r2SCAN+rVV10 predicts that a freestanding ZrO2 membrane with (-101) faces and 8 cation layers, derived from the monoclinic P21/c polymorph (H2O uptake: 4 per 35 Å² per face) (remark: not checked against measurements) has a Δd_1,2/d_bulk (cation layers counted from the surface, average of both surfaces) of 2.5 %, a Δd_2,3/d_bulk (cation layers counted from the surface, average of both surfaces) of 1.1 %, a Δd_3,4/d_bulk (cation layers counted from the surface, average of both surfaces) of 0.3 % and a Δd_4,5/d_bulk (cation layers counted from the surface, average of both surfaces) of 0.7 %.

DFT-LDA predicts that polar Pca2₁ orthorhombic Hf0.5Zr0.5O2 (film orientation (011), biaxial strain +2%, one Hf16Zr16O64 SQS, switching path: uniform, via tetragonal) (remark: not checked against measurements; the tetragonal structure is distorted) has a polarization switching barrier of 64.6 meV per formula unit and a spontaneous polarization Ps (half the switched charge along c) of 52.1 μC/cm².

r2SCAN+rVV10 gives a surface O atom (bonded to 2 Hf; 3.5 Å below the adsorbate-free surface's top heavy atom) beside intact adsorbed Si(OEt)4 on fluorinated monoclinic HfO2(-111), with 18.3 F per nm² (coverage 0.76 per nm²) (remark: the surface is metastable, as it has a lower form; a bond of the surface opens) a min. O-Hf bond distance of 1.92 angstrom and a longest O–Hf bond length of 1.99 angstrom.

r2SCAN molecular dynamics predicts that the recoil ejection of F from the surface of (2×1)-reconstructed Si0.5Ge0.5(100) surface with one H bonded to each dimer atom and 2.4 HF per nm² added afterward (topmost F, bonded to 1 surface Si atom, initial velocity along the outward normal, 1.22 nm² supercell, T = 0 K) (remark: not checked against measurements; may be off, as the trajectory didn't conserve energy well) has an outward translational energy of desorbed F3Si (estimated, 5.374 eV recoil) of 0.02 eV.

HSE06 hybrid DFT predicts that Au on Si's site next to S on Si's site in diamond cubic Si in Fd-3m (charge +1, spin 1, about C3v symmetry, nucleus: Si with 4 Si at 2.35 to 2.36 Å, 5.93 Å from the atom with the most spin, mean of 6 alike) (remark: the ground state is unsure; the isotropic part lacks core polarization) has a ²⁹Si isotropic hyperfine coupling constant of -11.1 MHz and a ²⁹Si anisotropic hyperfine parameter b (with A∥ = a + 2b) of -2.35 MHz.

HSE06 hybrid DFT gives boron incorporated on the silicon sublattice adjacent to magnesium incorporated on the silicon sublattice in β-Si3N4 (charge 0, spin 1/2, about C1 symmetry, nucleus: N with 2 Si at 1.63 to 1.66 Å and 1 Mg at 1.95 Å, 2.63 Å from the atom with the most spin) a p contribution to the site's PAW-sphere spin magnetisation of 0.031 electrons.

ωB97M-V/SMD//B3LYP-D4 gives the intermediate in the aqueous cleavage of the Sn-N bond of SnF3-NHSn(OH)3 (a cluster model of the oxidised surface of a nitride of Sn) by HCl (3 further explicit waters, etchant at 1 mol/L, its parts already together, a path on which the metal first binds the new group; at this point: with the bond whole and a new group other than water on the metal) a Wiberg bond index (WBI) for the Sn-N bond to the departing group of 0.50, a net atomic charge of the tin centre from intrinsic atomic orbitals of 1.92 e and a q_IAO(leaving N) of -0.95 e.

r2SCAN meta-GGA gives interstitial copper near the interface of SiO2 with Si0.75Ge0.25(001) pseudomorphically strained to Si (2.3 Å into the Si0.75Ge0.25 from interface 2, bonded to 1 Ge + 5 Si at charge +1) (remark: one site in one model; shallow levels aren't counted) a defect charge q stable over the whole Si0.75Ge0.25 bandgap of 1 e.

HSE06 hybrid DFT predicts that iron incorporated on the gallium sublattice adjacent to indium incorporated on the gallium sublattice in wurtzite GaN (charge +1, spin 2, about Cs symmetry, nucleus: Ga with 4 N at 1.93 to 1.99 Å, 3.16 Å from the atom with the most spin, mean of 2 alike) (remark: the isotropic part lacks core polarization) has an isotropic hf interaction constant a of ⁶⁹Ga of 15.0 MHz and an axial hyperfine coupling constant b of ⁶⁹Ga (with A∥ = a + 2b) of 0.84 MHz.

r2SCAN+rVV10 predicts that (001)-oriented polar orthorhombic Hf0.5Zr0.5O2 (space group Pca2_1) between short-circuited (110)-oriented molybdenum electrodes (film of 8 cation layers, cation-ordered alloy, lattice-matched bcc Mo, sharp interfaces and one domain, cubic fluorite as the P = 0 reference, first metal plane of the top electrode made of Ru, P up, toward the top interface) (remark: not checked against measurements; an electrode reconstructed) has a bulk-normalized out-of-plane polarization at the film's midplane of 114 %.

PBEsol on HSE06 geometries predicts that ruthenium incorporated on the titanium sublattice in rutile TiO2 (charge +1, spin 3/2, about D2h symmetry) has a sum of O atomic spin populations of 1.07 electrons, a sum of Ru atomic spin populations of 1.79 electrons and a sum of Ti atomic spin populations of 0.14 electrons.

r2SCAN meta-GGA predicts that an O atom (bonded to 1 In and 2 Ga; 3.87 Å from the defect) at an O vacancy holding one H (charge -1; as H on metal; the missing O was bonded to 1 In and 2 Ga; nearest metals Ga at 1.7 Å, In at 1.8 Å, Ga at 2.2 Å, Ga at 3.2 Å and Ga at 3.3 Å) in In-Ga-O in the amorphous phase (In:Ga at. ratio 1:5) (remark: such values missed their lab check; a learned potential made the glass; metals trap two of the electrons, and in HSE06 such forms are almost never as stable as charge +1; the sign means little, as η is near 1) has a ¹⁷O NMR quadrupolar coupling parameter C_Q of -5.07 MHz and a quadrupolar asymmetry of 0.93.

detailed balance with unit sticking on optB88-vdW//rev-vdW-DF2 gives Rh(CH2CHCH2)(CO)2_ads on rhodium (100) (remark: the same calculation in rev-vdW-DF2 missed its lab check on binding energies) a base-10 logarithm of the desorption rate constant in s⁻¹ at 200 °C of -19.4, a base-10 logarithm of the desorption rate constant in s⁻¹ at 300 °C of -12.7 and a base-10 logarithm of the desorption rate constant in s⁻¹ at 400 °C of -8.1.

HSE06 hybrid DFT gives magnesium incorporated on the silicon sublattice adjacent to a lithium interstitial in α-quartz SiO2 (ground-state structure at each charge state q) (remark: the spin is unsure; the supercell may bias an open shell's anisotropy; not checked against measurements) an algebraically smallest eigenvalue of Pij, the elastic dipole tensor, in the +1 charge state with EF at the valence-band edge (positive if the crystal expands) of 0.5 eV, an elastic dipole tensor, middle principal component, q = +1, EF at VBM, positive if the defect expands the lattice of 2.9 eV and a largest principal value of the elastic dipole tensor in charge state +1 with the Fermi level at the VBM (positive for lattice expansion) of 8.8 eV.

LC-ωPBE-D3(BJ)/SMD//B3LYP-D4 predicts that the cleavage of the Ti–O bond of the titanium silicate cluster model TiF3-OSi(OH)3 by OH⁻ in water (hydrolytic pathway, 1 M etchant, 3 added explicit waters) (remark: this method missed its lab check; includes the metal's uptake of water; the metal may hold too few waters; forms with a further bridge, which can be much lower, were left out) has a G(reactant complex) − G(separated reactants) at 25 °C of -90.4 kJ/mol, a Gibbs energy of activation Δ‡G from separated reactants (titanium–oxygen bond cleavage, T = 25 °C) of -71.4 kJ/mol and a Gibbs energy ΔG of the post-reactive complex relative to the reactants at infinite separation (25 °C) of -83.7 kJ/mol.

HSE06 hybrid DFT gives copper incorporated on the gallium sublattice adjacent to silicon incorporated on the arsenic sublattice in zincblende GaAs (ground-state structure at each charge state q) (remark: the pair may not be bound; a charge isn't stable at this strain) a thermodynamic transition level ε(-2/-3) relative to the valence band maximum at a hydrostatic volumetric strain of +1.5% of 1.320 eV, a charge transition level ε(-2/-3) relative to the VBM at +2% biaxial strain in the (001) plane, most favorable defect orientation of 1.182 eV, an ε(-2/-3) − E_VBM for the lowest-energy orientation under [110] uniaxial stress at -1% strain of 1.319 eV and an ε(-2/-3) − E_VBM for the lowest-energy orientation under [110] uniaxial stress at +1% strain of 1.322 eV.

LAK on r2SCAN geometries predicts that Zn2SnO4 (P4122) with Ga on 6.25% of the Zn sites (1.5×10²¹ cm⁻³) (periodic array of neutral dopants, site beside 6 O, at the undoped r2SCAN lattice, site symmetry 2, no spin-orbit coupling) (remark: the same calculation in HSE06 missed its lab check; another form is close in energy, and other methods may prefer it) has a calculated Eg(doped) − Eg(undoped), taken between host-like band edges of -0.037 eV.

r2SCAN meta-GGA gives a potassium interstitial in cubic ordered ZnSe0.25S0.75 in P-43m, #215 (ordered alloy) (remark: this charge state isn't settled) a nearest-neighbour K–S distance, charge state -1 of 2.78 angstrom.

r2SCAN+rVV10 on rev-vdW-DF2 geometries gives an ordered monolayer of the carboxylic acid C11H5F17O2 (R-COOH → RCOO* + ½ H2, R = 1H,1H,2H,2H-perfluorodecyl) on clean Ag(111) (Γ = 2.78 molecules nm⁻², 1/cell) (remark: this kind of calculation missed its lab check; such changes were mostly too negative) a change in work function after coating (Δφ) of 1.29 eV.

binary-encounter-Bethe (BEB) theory on G0W0 levels//ωB97X-D3(BJ) gives gaseous Al(vinyl)3 (name: trivinylaluminium) (remark: not checked against measurements) an incident electron energy at maximum ionization cross section of 68 eV.

DD-RSH-CAM gives bismuth incorporated on the calcium sublattice in cubic CaF2 a nearest-neighbour Bi–F distance, charge state -2 of 2.26 angstrom, a magnitude of the Bi displacement from its lattice site for defect charge -2 of 0.76 angstrom, a nearest-neighbour Bi–F distance, charge state -3 of 2.39 angstrom and a magnitude of the Bi displacement from its lattice site for defect charge -3 of 0.91 angstrom.

rev-vdW-DF2 gives CH3O adlayer on the Co/Si-terminated CoSi2(110) surface (simulation cell of 1.21 nm² in the surface plane) (remark: not checked against measurements; the surface itself rearranges; at best metastable in rev-vdW-DF2; lies above a mixture of thinner and denser layers in rev-vdW-DF2; may be far too high, as forms that rebuild the surface were set aside) an adlayer formation energy per adsorbate at 12.4 nm⁻², from CH4(g), H2O(g) and H2(g) of 0.98 eV.

r2SCAN+rVV10 predicts that the ligand transfer F* + HCl → Cl* + HF, which hands Cl to a top Pb atom (originally bonded to 7 F) on PbF2 (β polymorph), (111) surface (lateral cell area of 1.35 nm²) (remark: this method missed its lab check on barriers; a higher saddle may lie on the way; may include a rearrangement of the surface; no saddle was found; other bonds change too) has a transition-state energy relative to the initial state of the path of 0.72 eV.

r2SCAN meta-GGA predicts that oxygen vacancy in amorphous indium–gallium–tin oxide (In:Ga:Sn atomic ratio 4:1:1) (remark: a learned potential made the glass; not checked against measurements; the RPA puts such levels lower in energy; leaves out sites that trap nothing; some of its traps are shallow in r2SCAN, and may ionise in a larger cell) has a SD of the (+2/0) CTL over sites of 0.48 eV, a standard deviation over sites of the transition level ε(+2/0), including any exothermic hop at each charge of 0.44 eV and a standard deviation among sites of the +2/0 charge transition level, both charge states confined to one site of 0.30 eV.